Computed values

- HfGeTe₃ in #62, temperature: 300, doping: 20: a constant relaxation time in r²SCAN with spin-orbit coupling CRTA Seebeck coefficient α at an n-type carrier density of 10²⁰ cm⁻³ and 300 K -150 uV/K, p-type Seebeck coefficient S (CRTA, p = 10²⁰ cm⁻³, T = 300 K) 149 uV/K